Compound, Symmetry, Method, Remark, Result
HfZrNb2Ge2, I4mm, DFT-PBEsol, -, frequency of the lowest Γ-point optical mode (negative values denote imaginary frequencies) 101.3 cm⁻¹
ZnHgCd₂STe₃, Amm2, DFT (LDA), -, ω_max(Γ) of the simulation cell 246.1 cm⁻¹; mixing enthalpy with respect to Amm2 Cd₃ZnSTe₃ and Amm2 Hg₃ZnSTe₃ -4.364 meV per atom
HgCu₂SiSe₄, I4̄2m, HISS, -, V/N 22 Å³/atom
Cd₃S₂Se, Immm, DFT-PBEsol, -, ΔH_f -0.5 eV atom⁻¹
lead disulfide, P6₃mc, rVV10, doubtful: it relaxed to a cell whose proportions differ from the given one's by over 8%, density of states within about 0.2 eV of the Fermi energy 0.353 states/eV per atom
InRbBr₆, P1, DFT (LDA), doubtful, m_h* (harmonic average over directions) 2.381 m_0
CoFe₂Ge, P4/mmm, DFT (LDA), doubtful: it includes the strain energy of another functional's geometry, mixing enthalpy with respect to Pm3̄m Fe₃Ge and Pm3̄m Co₃Ge -13.71 meV per atom
AlAg₃, R3̄m, mBEEF, doubtful, density of states within about 0.2 eV of the Fermi energy 0.237 states/eV per atom; ⟨v_F⟩ 10.21 10⁵ m/s